Computed values

Crystal  System  Functional  Remark  Lowest removal energy found among the sites, with any ligands supplied by the surface [eV]
mixed H/Br-terminated Si(110), made from the one-H-per-top-Si-atom surface by replacing 7.2 H per nm² with Br  removal of one surface atom as SiBr4(g), 1.25 nm² supercell  HSE06//r²SCAN+rVV10  not checked against measurements; a rebuilt layer, which a real surface needn't reach; an upper bound  4.47